Calculated properties

MgB2O4 in I4/m
functional: r²SCAN
single-crystal elastic constant C33: 464.3 GPa
single-crystal elastic constant C44: 35.17 GPa
Poisson's ratio (Hill): 0.135
longitudinal wave velocity of the polycrystalline aggregate: 7.416 km s⁻¹
polycrystalline shear wave velocity: 4.817 km s⁻¹
θ_D from elastic constants: 745.5 K

W₃CrC₂N₂ in P3m1
functional: GGA-PBEsol
single-crystal elastic constant C33: 861.4 GPa
single-crystal elastic constant C44: 272.1 GPa
Poisson's ratio (Hill): 0.222
longitudinal wave velocity of the polycrystalline aggregate: 7.265 km s⁻¹
polycrystalline shear wave velocity: 4.343 km s⁻¹
θ_D from elastic constants: 672.5 K

RhMnHf₂ in P4/mmm
functional: GGA-PBEsol
single-crystal elastic constant C33: 340.7 GPa
single-crystal elastic constant C44: 65.08 GPa
Poisson's ratio (Hill): 0.319
longitudinal wave velocity of the polycrystalline aggregate: 4.712 km s⁻¹
polycrystalline shear wave velocity: 2.428 km s⁻¹
θ_D from elastic constants: 322.3 K

Ti₂SiBiTe₂ in P4̄m2
functional: HSE06+D3(BJ)
single-crystal elastic constant C33: 227.0 GPa
single-crystal elastic constant C44: 52.49 GPa
Poisson's ratio (Hill): 0.287

In₂MgSiN₄ in I4̄2m
functional: GGA-PBEsol
single-crystal elastic constant C33: 187.6 GPa
single-crystal elastic constant C44: 109.8 GPa
Poisson's ratio (Hill): 0.296
longitudinal wave velocity of the polycrystalline aggregate: 6.803 km s⁻¹
polycrystalline shear wave velocity: 3.659 km s⁻¹
θ_D from elastic constants: 518.4 K

ZnCaGe₂O₆ in R3̄
functional: GGA-PBEsol
single-crystal elastic constant C33: 174.4 GPa
single-crystal elastic constant C44: 31.28 GPa
Poisson's ratio (Hill): 0.284
longitudinal wave velocity of the polycrystalline aggregate: 6.471 km s⁻¹
polycrystalline shear wave velocity: 3.553 km s⁻¹
θ_D from elastic constants: 509.9 K

Ti₂CuSb₃ in P4̄m2
functional: HSE
single-crystal elastic constant C33: 181.3 GPa
single-crystal elastic constant C44: 47.42 GPa
Poisson's ratio (Hill): 0.271
longitudinal wave velocity of the polycrystalline aggregate: 4.915 km s⁻¹
polycrystalline shear wave velocity: 2.754 km s⁻¹
θ_D from elastic constants: 338.7 K

TiV5Cr2 in I4/mmm
functional: GGA-PBEsol
single-crystal elastic constant C33: 298.0 GPa
single-crystal elastic constant C44: 21.93 GPa
Poisson's ratio (Hill): 0.412
longitudinal wave velocity of the polycrystalline aggregate: 6.146 km s⁻¹
polycrystalline shear wave velocity: 2.377 km s⁻¹
θ_D from elastic constants: 343.3 K

PbPt₅Ge in P4/mmm
functional: LDA
single-crystal elastic constant C33: 284.2 GPa
single-crystal elastic constant C44: 61.64 GPa
Poisson's ratio (Hill): 0.367
longitudinal wave velocity of the polycrystalline aggregate: 4.045 km s⁻¹
polycrystalline shear wave velocity: 1.856 km s⁻¹
θ_D from elastic constants: 244.7 K

Pd₈PtLi₃ in R3̄m
functional: r²SCAN
single-crystal elastic constant C33: 235.8 GPa
single-crystal elastic constant C44: 23.20 GPa
Poisson's ratio (Hill): 0.350
longitudinal wave velocity of the polycrystalline aggregate: 4.396 km s⁻¹
polycrystalline shear wave velocity: 2.111 km s⁻¹
θ_D from elastic constants: 275.9 K

Au₂Zr₂C in R3̄m
functional: HSE
single-crystal elastic constant C33: 234.2 GPa
single-crystal elastic constant C44: 69.47 GPa
Poisson's ratio (Hill): 0.302
longitudinal wave velocity of the polycrystalline aggregate: 4.461 km s⁻¹
polycrystalline shear wave velocity: 2.375 km s⁻¹
θ_D from elastic constants: 305.1 K

In₄C₃ in R3̄m
functional: GGA-PBEsol
single-crystal elastic constant C33: 167.3 GPa
single-crystal elastic constant C44: 53.27 GPa
Poisson's ratio (Hill): 0.277
longitudinal wave velocity of the polycrystalline aggregate: 5.081 km s⁻¹
polycrystalline shear wave velocity: 2.820 km s⁻¹
θ_D from elastic constants: 365.7 K

TiScGeN in P3̄m1
functional: HSE
single-crystal elastic constant C33: 308.1 GPa
single-crystal elastic constant C44: 103.5 GPa
Poisson's ratio (Hill): 0.238
longitudinal wave velocity of the polycrystalline aggregate: 7.179 km s⁻¹
polycrystalline shear wave velocity: 4.210 km s⁻¹
θ_D from elastic constants: 577.7 K

AlGaN2 in P-3m1
functional: r²SCAN
single-crystal elastic constant C33: 635.3 GPa
single-crystal elastic constant C44: 167.7 GPa
Poisson's ratio (Hill): 0.201
longitudinal wave velocity of the polycrystalline aggregate: 9.404 km s⁻¹
polycrystalline shear wave velocity: 5.752 km s⁻¹
θ_D from elastic constants: 915.1 K

Sn₂TaZr₃ in P3̄m1
functional: r²SCAN
single-crystal elastic constant C33: 213.0 GPa
single-crystal elastic constant C44: 34.37 GPa
Poisson's ratio (Hill): 0.354
longitudinal wave velocity of the polycrystalline aggregate: 4.468 km s⁻¹
polycrystalline shear wave velocity: 2.125 km s⁻¹
θ_D from elastic constants: 256.8 K

RhCoZrMg in P4̄2m
functional: r²SCAN
single-crystal elastic constant C33: 240.3 GPa
single-crystal elastic constant C44: 69.81 GPa
Poisson's ratio (Hill): 0.303
longitudinal wave velocity of the polycrystalline aggregate: 5.600 km s⁻¹
polycrystalline shear wave velocity: 2.977 km s⁻¹
θ_D from elastic constants: 398.1 K

W₂ZrSe₈ in P3̄m1
functional: GFN1-xTB (tight binding)
single-crystal elastic constant C33: 25.91 GPa
single-crystal elastic constant C44: 21.02 GPa
Poisson's ratio (Hill): 0.273

Pt₃MnY₂Si₄ in P4̄m2
functional: r²SCAN
single-crystal elastic constant C33: 243.7 GPa
single-crystal elastic constant C44: 74.01 GPa
Poisson's ratio (Hill): 0.316
longitudinal wave velocity of the polycrystalline aggregate: 5.292 km s⁻¹
polycrystalline shear wave velocity: 2.744 km s⁻¹
θ_D from elastic constants: 358.0 K

Sc4RuAu2Ga in R-3m
functional: r²SCAN
single-crystal elastic constant C33: 193.2 GPa
single-crystal elastic constant C44: 35.32 GPa
Poisson's ratio (Hill): 0.346
longitudinal wave velocity of the polycrystalline aggregate: 4.470 km s⁻¹
polycrystalline shear wave velocity: 2.167 km s⁻¹
θ_D from elastic constants: 274.3 K

copper(I) perrhenate (CuReO₄) in I4₁cd
functional: HSE
single-crystal elastic constant C33: 56.42 GPa
single-crystal elastic constant C44: 12.23 GPa
Poisson's ratio (Hill): 0.361
longitudinal wave velocity of the polycrystalline aggregate: 3.004 km s⁻¹
polycrystalline shear wave velocity: 1.401 km s⁻¹
θ_D from elastic constants: 186.6 K

CsHBr₂ in I4/mcm
functional: r²SCAN
single-crystal elastic constant C33: 14.31 GPa
single-crystal elastic constant C44: 4.79 GPa
Poisson's ratio (Hill): 0.307
longitudinal wave velocity of the polycrystalline aggregate: 2.251 km s⁻¹
polycrystalline shear wave velocity: 1.188 km s⁻¹
θ_D from elastic constants: 120.9 K

Rh₆CrY in P4/mmm
functional: HSE
single-crystal elastic constant C33: 335.4 GPa
single-crystal elastic constant C44: 134.4 GPa
Poisson's ratio (Hill): 0.268
longitudinal wave velocity of the polycrystalline aggregate: 5.934 km s⁻¹
polycrystalline shear wave velocity: 3.342 km s⁻¹
θ_D from elastic constants: 454.6 K

InB2NSb2 in P3m1
functional: GGA-PBEsol
single-crystal elastic constant C33: 216.4 GPa
single-crystal elastic constant C44: 44.72 GPa
Poisson's ratio (Hill): 0.250
longitudinal wave velocity of the polycrystalline aggregate: 5.298 km s⁻¹
polycrystalline shear wave velocity: 3.059 km s⁻¹
θ_D from elastic constants: 390.3 K

Al₂Co₂Y in I4/mmm
functional: r²SCAN
single-crystal elastic constant C33: 184.8 GPa
single-crystal elastic constant C44: 40.71 GPa
Poisson's ratio (Hill): 0.358
longitudinal wave velocity of the polycrystalline aggregate: 5.713 km s⁻¹
polycrystalline shear wave velocity: 2.684 km s⁻¹
θ_D from elastic constants: 358.3 K